PBEsol predicts that boundary diffusion of the substitutional-Ag/Al-site-vacancy pair along the Σ3 (111) symmetric tilt boundary with [1-10] tilt axis in CsCl-type IrAl (remark: not checked against measurements) has a segregation energy from the same defect in bulk IrAl (negative if bound) of 1.09 eV. r2SCAN gives the B–vacancy complex (B_Ge–Va_Si) in zincblende SiGe (an ordered alloy, charge 0, C3v symmetry, local vibrational mode: the 2nd highest of 3, in a phonon gap) (remark: may depend on the cell's size and k-points) an angle of the motion from a ⟨111⟩ direction (for the defect's B) of 1 degrees. HSE06 on r²SCAN+rVV10 geometries gives GaN, layered hexagonal, buckling suppressed by constraint, cation-site dopants Mg (16.7%) and Hf (16.7%) (clamped to the wurtzite phase's (0001) plane at 0% biaxial strain, one quasi-random Ga32Mg8Hf8N48 cell) (remark: not checked against measurements) a highest filled level relative to the wurtzite film's (aligned at the anions) of 0.50 eV and a lowest empty level relative to the wurtzite film's (aligned at the anions) of 0.33 eV. r2SCAN gives the N–Sn complex (N_As–Sn_Ga) in gallium arsenide (charge 0, C3v symmetry, local vibrational mode: the 2nd highest of 2) (remark: less sure, as it changed much with one k-point; may lie within the host's longitudinal optical band) a harmonic wavenumber of 297 cm-1 and a harmonic wavenumber (¹⁵N in place of ¹⁴N at the defect's N) of 291 cm-1. r²SCAN+rVV10 predicts that a gain peak (mostly the bend of OH bonded to Al and Si) in the infrared difference spectrum (after less before, reacting groups only, field normal to the surface, 20 cm-1 line width) of the step O-SiMe3* + AlMe2(OiPr) → O-AlMe(OiPr)* + SiMe4 (earlier: SiMe3(NMe2) binds at O-H and loses NMe2 as HNMe2) on low-cristobalite SiO2(101) (single-silanol coverage: 4.9 nm⁻²) (1.6 nm² cell) (remark: not checked against measurements; the product may have lower forms) has an infrared intensity gained (per cell, as that of one line of the same height) of 220 km/mol. r2SCAN predicts that Ru substituting for Ni at the (111) twin boundary in MnP-type NiSi (substituting for Ni 1.3 Å from the boundary plane, one solute atom per 1.14 nm²) (remark: not checked against measurements) has a segregation energy from a substitutional site in bulk NiSi (negative if bound) of 0.27 eV. binary-encounter-Bethe (BEB) theory on G0W0 levels//ωB97X-D3(BJ) gives gaseous SnMe3(NiPr2) (name: (diisopropylamido)trimethyltin) (remark: not checked against measurements) an electron energy at the peak of the ionization cross section of 70 eV. r²SCAN on HSE06 geometries gives the B–N complex (B_Si–N_O) in zircon-type hafnium silicate (charge +3, spin 1/2, about C1 symmetry, nucleus: B with 4 O at 1.41 to 1.62 Å, part of the defect, 2.82 Å from the atom with the most spin) (remark: in a test radical the isotropic part was over 25% off the all-electron value) an isotropic ¹¹B hyperfine coupling a of 0.52 MHz and an axial ¹¹B hyperfine coupling b (A∥ = a + 2b) of 0.95 MHz. r2SCAN gives an O atom (bonded to 3 Ga; 3.22 Å from the defect) at an O vacancy (charge 0; the missing O was bonded to 3 Ga; nearest metals Ga at 1.6 Å, Ga at 1.7 Å, Zn at 3.4 Å, Zn at 3.4 Å and Ga at 3.5 Å) in amorphous Ga-Zn oxide (Ga:Zn = 2:1) (remark: such values missed their lab check; a learned potential made the glass; includes a lasting rearrangement of the glass) a quadrupole coupling C_Q of ¹⁷O of 5.98 MHz and a field-gradient asymmetry η of 0.12. LC-ωPBE-D3(BJ)/SMD//B3LYP-D4 gives the aqueous oxidation of the Si-H bond of Si-H at a corner of a ten-atom cage cut from silicon and capped with H, as on a (111) face (a cluster model of silicon) by H2O2 with HCl (3 further explicit waters, etchant at 1 mol/L, its parts already together, one-step oxidation) (remark: this method missed its lab check) a Gibbs energy of the reactant complex relative to the separated reactants (25 °C) of 28.9 kJ/mol, a Gibbs energy of the transition state relative to the separated reactants (Si-O forms, H-O forms, Si-H breaks, O-O breaks and 2 H transfers, 25 °C) of 159.6 kJ/mol and a Gibbs energy of the product complex relative to the separated reactants (25 °C) of -396.0 kJ/mol. r²SCAN ΔSCF predicts that a Ga atom (with a share of the trapped electrons; neighbours O at 1.88, 1.91, 1.95 and 2.11 Å; nearest metal Ga at 2.49 Å; 2.09 Å from the defect) at an O vacancy holding one H (charge -1; as H on metal; the missing O was bonded to 2 In and 2 Ga; nearest metals In at 1.9 Å, Ga at 2.1 Å, In at 2.2 Å, Ga at 2.3 Å and Ga at 3.4 Å) in amorphous indium-gallium oxide (2:1 In:Ga) (remark: not checked against measurements; a learned potential made the glass; it may ionize in a larger cell; metals trap two of the electrons, and in HSE06 such forms are almost never as stable as charge +1; includes a lasting rearrangement of the glass; without the cell's charged background, about 0.2 eV higher per unit of positive charge) has a core-level Ga 2p binding-energy shift (relative to its element's mean in the defect-free film) of -0.51 eV. r2SCAN gives PtAl2 (Fm-3m) (fluorite-type structure, in compression along [111], other stresses relaxed) (remark: past the first instability in r2SCAN) a transverse strain (perpendicular to the load and to [1-10], at 8% compressive strain) of 2.8 %, a transverse strain (perpendicular to the load and to [1-10], at 10% compressive strain) of 3.5 %, a transverse strain (perpendicular to the load and to [1-10], at 12% compressive strain) of 4.2 %, a transverse strain (perpendicular to the load and to [1-10], at 14% compressive strain) of 4.9 %, a transverse strain (perpendicular to the load and to [1-10], at 16% compressive strain) of 5.6 % and a transverse strain (perpendicular to the load and to [1-10], at 18% compressive strain) of 6.3 %. HISS gives an O vacancy near the SiO2/Si0.5Ge0.5(001) interface, with Si0.5Ge0.5 strained to Si (0.1 Å into the amorphous SiO2 from interface 1, total charge +1, reaction: among the atoms of Si-H-Si, a step that breaks Si-H and forms Si-Si and O-H) (remark: one path at one site in one model; a more direct path may be much lower; more than one step, with one saddle converged; not checked against measurements) a forward barrier of 2.09 eV and a reverse barrier of 1.24 eV. r²SCAN+rVV10 gives the reaction Si-C + CH3OH → Si-OCH3 + H-C of one molecule with one Si-C bond in a-SiC:H (42 at.% H, Si40C44H60) (at one 1.86 Å bond picked as typical, with the attacked Si bonded to 1 H and 3 C, and the leaving C to 4 Si at angles of 95°, 104° and 109° to the bond, with the molecule beside it, before it reacts) (remark: the glass is a bond-switching model) a Bader charge of the attacked Si of 2.76 e, a Bader charge of the leaving C of -2.68 e, a Bader charge of the molecule's O of -1.18 e and a Bader charge of the transferred H of 0.60 e. PBE0-D3(BJ)/SMD//B3LYP-D4 predicts that the aqueous cleavage of the Ge-O bond of GeH(GeH3)2-OH (a cluster model of germanium) by OH⁻ (3 further explicit waters, etchant at 1 mol/L, associative path) (remark: this method missed its lab check; the change with temperature is unreliable) has a log10 of the Eyring rate per bond in s⁻¹ (80 °C, 1 mol/L of etchant) of 5.6. r²SCAN with a full core hole predicts that an O atom (neighbours In at 2.06 Å (which has 5 O), In at 2.07 Å (5 O), In at 2.23 Å (6 O)) in amorphous InGaZnO4 of low density (5.53 g/cm³) (defect-free, quenched sample 7, 1 eV broadening, energy scale calibrated to ZnO's measured peak) (remark: not checked against measurements; a learned potential made the glass) has a peak cross-section of the O K-edge absorption (1st of 2 peaks) of 1.05 Mb and a peak cross-section of the O K-edge absorption (2nd of 2 peaks) of 0.78 Mb.